Simulation summary

Task: estimate the r²SCAN+rVV10 result for Ti3Te (Pm-3m) (remark: doubtful: it includes the strain energy of another functional's geometry).
Answer: energy relative to the Pm-3n structure 49.22 meV/atom